Task: estimate the r2SCAN+U shifted to the HSE06 gap result for AlV<sub>3</sub>O<sub>6</sub> (C2).
Answer: computed absorption threshold measured from the band-gap energy 0.51 eV, photon energy at which the direct absorption coefficient reaches 10 μm⁻¹ 1.94 eV and ideal solar cell efficiency η (thickness L = 0.5 μm, direct absorption) 18.7 %

Q: What does r2SCAN shifted to the HSE06 gap give for wurtzite cadmium monoxide?
A: The computed absorption threshold measured from the band-gap energy is 0.00 eV, the photon energy at which the direct absorption coefficient reaches 10 μm⁻¹ is 1.67 eV, the α at 589 nm (direct transitions only) is 13 per μm and the ideal solar cell efficiency η (thickness L = 0.5 μm, direct absorption) is 33.1 %.